Computed values

Task: estimate the transition-state theory on ωB97M-V//r2SCAN+rVV10 result for MoO2Cl2 adsorbed on non-crystalline InGaZnO4 with 6.9 surface OH groups per square nanometer (1.16 nm² of surface per supercell) (remark: not checked against measurements; one patch of a glass that a learned potential made; the adsorbed molecule has a nearly broken bond; the slab has a lower form).
Answer: Arrhenius activation energy of molecular desorption (250 °C) 1.96 eV, log10 of the rate constant of molecular desorption in s⁻¹ (150 °C) -4.0, log10 of the rate constant of molecular desorption in s⁻¹ (250 °C) 0.4, log10 of the rate constant of molecular desorption in s⁻¹ (350 °C) 3.5 and log10 of the rate constant of molecular desorption in s⁻¹ (450 °C) 5.6

Q: What does transition-state theory on rev-vdW-DF2//r2SCAN+rVV10 give for MoOCl4 adsorbed on a full inhibitor layer of butylphosphonic acid (bound by BuPO3H2 + OH* → PC4H10O3* + H2O; 3.4 per nm²), less one molecule per cell, on amorphous SiO2 with 4.1 OH per nm² (1.45 nm² cell) (remark: not checked against measurements; one patch of a glass that a learned potential made; the slab has a lower form; with estimated vibrations)?
A: The Arrhenius activation energy of molecular desorption (400 °C) is 1.27 eV, the log10 of the rate constant of molecular desorption in s⁻¹ (250 °C) is 5.9, the log10 of the rate constant of molecular desorption in s⁻¹ (400 °C) is 8.6 and the log10 of the rate constant of molecular desorption in s⁻¹ (550 °C) is 10.3.

Task: estimate the transition-state theory on r2SCAN+rVV10 result for bis(ethylcyclopentadienyl)ruthenium adsorbed on a full inhibitor layer of ethanol (bound by EtOH + OH* → C2H5O* + H2O; 5.9 per nm²), less one molecule per cell, on amorphous HfO2 with 6.7 OH per nm² (1.19 nm² cell) (remark: not checked against measurements; one patch of a glass that a learned potential made; with estimated vibrations).
Answer: Arrhenius activation energy of molecular desorption (250 °C) 0.78 eV, log10 of the prefactor of molecular desorption in s⁻¹ (250 °C) 18.2, log10 of the rate constant of molecular desorption in s⁻¹ (150 °C) 8.9, log10 of the rate constant of molecular desorption in s⁻¹ (250 °C) 10.7 and log10 of the rate constant of molecular desorption in s⁻¹ (350 °C) 11.9

Task: estimate the transition-state theory on optB88-vdW//r2SCAN+rVV10 result for butanethiol adsorbed on bare Ru(0001) slab (1.01 nm² of surface per supercell) (remark: not checked against measurements).
Answer: Arrhenius activation energy of molecular desorption (250 °C) 1.65 eV, log10 of the rate constant of molecular desorption in s⁻¹ (150 °C) -1.4, log10 of the rate constant of molecular desorption in s⁻¹ (250 °C) 2.4, log10 of the rate constant of molecular desorption in s⁻¹ (350 °C) 4.9 and log10 of the rate constant of molecular desorption in s⁻¹ (450 °C) 6.7

Q: What does transition-state theory on r2SCAN+rVV10 give for TaCl5 adsorbed on a full inhibitor layer of butanethiol (bound by BuSH → C4H9* + S* + ½ H2; 2.7 per nm²) on bare W(110) (1.48 nm² cell) (remark: not checked against measurements; it binds more strongly between the inhibitors; rates may be too high at low temperature; with estimated vibrations)?
A: The Arrhenius activation energy of molecular desorption (400 °C) is 0.70 eV, the log10 of the prefactor of molecular desorption in s⁻¹ (400 °C) is 16.7, the log10 of the rate constant of molecular desorption in s⁻¹ (250 °C) is 9.9, the log10 of the rate constant of molecular desorption in s⁻¹ (400 °C) is 11.4 and the log10 of the rate constant of molecular desorption in s⁻¹ (550 °C) is 12.4.

Task: estimate the transition-state theory on optB88-vdW//r2SCAN+rVV10 result for MoO2Cl2 adsorbed on a full inhibitor layer of HCOOH (bound by HCOOH + OH* → CHO2* + H2O; 4.5 per nm²), less one molecule per cell, on non-crystalline Al2O3 with 7.2 surface OH groups per square nanometer (1.11 nm² of surface per supercell) (remark: not checked against measurements; one patch of a glass that a learned potential made; the slab has a lower form; with estimated vibrations).
Answer: Arrhenius activation energy of molecular desorption (400 °C) 0.79 eV, log10 of the rate constant of molecular desorption in s⁻¹ (250 °C) 9.6, log10 of the rate constant of molecular desorption in s⁻¹ (400 °C) 11.3 and log10 of the rate constant of molecular desorption in s⁻¹ (550 °C) 12.4

Q: What does transition-state theory on rev-vdW-DF2//r2SCAN+rVV10 give for tricarbonyl(trimethylenemethane)ruthenium adsorbed on a full inhibitor layer of trichloro(propyl)silane (bound by Si(nPr)Cl3 → SiC3H7Cl2* + Cl*; 1.7 per nm²), less one molecule per cell, on bare TiN(100) (1.78 nm² cell) (remark: not checked against measurements; its electronic state is in doubt; with estimated vibrations)?
A: The Arrhenius activation energy of molecular desorption (250 °C) is 1.00 eV, the log10 of the rate constant of molecular desorption in s⁻¹ (150 °C) is 7.4, the log10 of the rate constant of molecular desorption in s⁻¹ (250 °C) is 9.7 and the log10 of the rate constant of molecular desorption in s⁻¹ (350 °C) is 11.2.

Task: estimate the transition-state theory on optB88-vdW//r2SCAN+rVV10 result for H2 adsorbed on AlN(0001), with NH2 on three in four of the top Al atoms and NH3 on the rest, carrying the product of N-H* + MoOCl4 → N-MoOCl3* + HCl (1.00 nm² cell) (remark: not checked against measurements; the polar slab has an unscreened field; the precursor's own reaction is doubtful; the reference surface relaxed to a lower form).
Answer: Arrhenius activation energy of molecular desorption (250 °C) 0.00 eV, log10 of the rate constant of molecular desorption in s⁻¹ (150 °C) 12.4, log10 of the rate constant of molecular desorption in s⁻¹ (250 °C) 12.5, log10 of the rate constant of molecular desorption in s⁻¹ (350 °C) 12.5 and log10 of the rate constant of molecular desorption in s⁻¹ (450 °C) 12.4

Q: What does transition-state theory on HSE06-D3(BJ)//r2SCAN+rVV10 give for MoO2Cl2 adsorbed on a full inhibitor layer of ethanol (bound by EtOH + OH* → C2H5O* + H2O; 4.1 per nm²) on non-crystalline TiO2 with 4.1 surface OH groups per square nanometer (1.46 nm² of surface per supercell) (remark: not checked against measurements; one patch of a glass that a learned potential made; with estimated vibrations)?
A: The Arrhenius activation energy of molecular desorption (400 °C) is 1.07 eV, the log10 of the rate constant of molecular desorption in s⁻¹ (250 °C) is 7.5, the log10 of the rate constant of molecular desorption in s⁻¹ (400 °C) is 9.9 and the log10 of the rate constant of molecular desorption in s⁻¹ (550 °C) is 11.3.

Q: What does transition-state theory on optB88-vdW//r2SCAN+rVV10 give for GeH4 adsorbed on amorphous Si3N4 film surface with NH2 and NH site densities of 4.3 and 4.3 nm⁻², respectively (1.16 nm² of surface per supercell) (remark: not checked against measurements; one patch of a glass that a learned potential made; the slab has a lower form)?
A: The Arrhenius activation energy of molecular desorption (250 °C) is 0.29 eV, the log10 of the rate constant of molecular desorption in s⁻¹ (150 °C) is 11.1, the log10 of the rate constant of molecular desorption in s⁻¹ (250 °C) is 11.8, the log10 of the rate constant of molecular desorption in s⁻¹ (350 °C) is 12.2 and the log10 of the rate constant of molecular desorption in s⁻¹ (450 °C) is 12.5.

Q: What does transition-state theory on rev-vdW-DF2//r2SCAN+rVV10 give for isopropoxodimethylaluminium adsorbed on a full inhibitor layer of acetic acid (bound by AcOH → C2H3O2* + ½ H2; 6.7 per nm²), less one molecule per cell, on bare Cu(111) slab (1.48 nm² of surface per supercell) (remark: not checked against measurements; with estimated vibrations)?
A: The Arrhenius activation energy of molecular desorption (250 °C) is 0.97 eV, the log10 of the rate constant of molecular desorption in s⁻¹ (150 °C) is 7.3, the log10 of the rate constant of molecular desorption in s⁻¹ (250 °C) is 9.5 and the log10 of the rate constant of molecular desorption in s⁻¹ (350 °C) is 11.0.

Task: estimate the transition-state theory on r2SCAN+rVV10 result for tetrakis(dimethylamido)hafnium adsorbed on model native oxide of W: a-WO3, 4.1 OH nm⁻² (1.46 nm² of surface per supercell) (remark: not checked against measurements; one patch of a glass that a learned potential made).
Answer: Arrhenius activation energy of molecular desorption (250 °C) 1.80 eV, log10 of the prefactor of molecular desorption in s⁻¹ (250 °C) 21.7, log10 of the rate constant of molecular desorption in s⁻¹ (150 °C) 0.3, log10 of the rate constant of molecular desorption in s⁻¹ (250 °C) 4.4, log10 of the rate constant of molecular desorption in s⁻¹ (350 °C) 7.1 and log10 of the rate constant of molecular desorption in s⁻¹ (450 °C) 9.1

Q: What does transition-state theory on rev-vdW-DF2//r2SCAN+rVV10 give for MoCl5 adsorbed on a full inhibitor layer of 2,2,6,6-tetramethyl-3,5-heptanedione (enol) (bound by Hthd → C11H19O2* + ½ H2; 1.3 per nm²) on bare Mo(110) (1.54 nm² cell) (remark: not checked against measurements; its electronic state is in doubt; with estimated vibrations)?
A: The Arrhenius activation energy of molecular desorption (400 °C) is 5.53 eV, the log10 of the rate constant of molecular desorption in s⁻¹ (250 °C) is -35.2, the log10 of the rate constant of molecular desorption in s⁻¹ (400 °C) is -23.3 and the log10 of the rate constant of molecular desorption in s⁻¹ (550 °C) is -15.8.

Task: estimate the transition-state theory on optB88-vdW//r2SCAN+rVV10 result for bis(2,4-dimethylpentadienyl)ruthenium adsorbed on amorphous MoO3 with 4.1 OH per nm² (a model of molybdenum's native oxide) (1.46 nm² cell) (remark: not checked against measurements; a structure isn't fully relaxed; includes a surface proton's move; its electronic state is in doubt; one patch of a glass that a learned potential made; with estimated vibrations).
Answer: Arrhenius activation energy of molecular desorption (250 °C) 1.76 eV, log10 of the rate constant of molecular desorption in s⁻¹ (150 °C) 0.6, log10 of the rate constant of molecular desorption in s⁻¹ (250 °C) 4.7, log10 of the rate constant of molecular desorption in s⁻¹ (350 °C) 7.4 and log10 of the rate constant of molecular desorption in s⁻¹ (450 °C) 9.3

Task: estimate the transition-state theory on optB88-vdW//r2SCAN+rVV10 result for tricarbonyl(trimethylenemethane)ruthenium adsorbed on hydroxylated monoclinic ZrO2(-111) with 4.5 bridging OH nm⁻² (1.33 nm² of surface per supercell) (remark: not checked against measurements).
Answer: Arrhenius activation energy of molecular desorption (250 °C) 0.69 eV, log10 of the rate constant of molecular desorption in s⁻¹ (150 °C) 9.1, log10 of the rate constant of molecular desorption in s⁻¹ (250 °C) 10.7, log10 of the rate constant of molecular desorption in s⁻¹ (350 °C) 11.8 and log10 of the rate constant of molecular desorption in s⁻¹ (450 °C) 12.5

Task: estimate the transition-state theory on rev-vdW-DF2//r2SCAN+rVV10 result for bis(ethylcyclopentadienyl)ruthenium adsorbed on a full inhibitor layer of ethanol (bound by EtOH + OH* → C2H5O* + H2O; 4.7 per nm²), less one molecule per cell, on non-crystalline Ta2O5 with 4.7 surface OH groups per square nanometer (1.27 nm² of surface per supercell) (remark: not checked against measurements; one patch of a glass that a learned potential made; the slab has a lower form; with estimated vibrations).
Answer: Arrhenius activation energy of molecular desorption (250 °C) 0.60 eV, log10 of the rate constant of molecular desorption in s⁻¹ (150 °C) 11.1 and log10 of the rate constant of molecular desorption in s⁻¹ (250 °C) 12.5

Q: What does transition-state theory on optB88-vdW//r2SCAN+rVV10 give for MoCl5 adsorbed on a full inhibitor layer of (dimethylamino)trimethylsilane (bound by SiMe3(NMe2) → SiC5H14N* + ½ H2; 1.8 per nm²), less one molecule per cell, on bare Pt(111) slab (1.67 nm² of surface per supercell) (remark: not checked against measurements; its electronic state is in doubt; with estimated vibrations)?
A: The Arrhenius activation energy of molecular desorption (400 °C) is 2.93 eV, the log10 of the rate constant of molecular desorption in s⁻¹ (250 °C) is -10.1, the log10 of the rate constant of molecular desorption in s⁻¹ (400 °C) is -3.7 and the log10 of the rate constant of molecular desorption in s⁻¹ (550 °C) is 0.2.